formula  symmetry  case  functional  result
FeSi2  P4/mmm  Bi substituting for Si, 1 in 16  r2SCAN meta-GGA  substitution energy 3.5 eV
V6MoAl  Pm-3  neutral Al vacancy, 32-atom cell  r2SCAN meta-GGA  average nearest-neighbor outward relaxation at the defect site -0.006 Å; maximum host-atom displacement 0.020 Å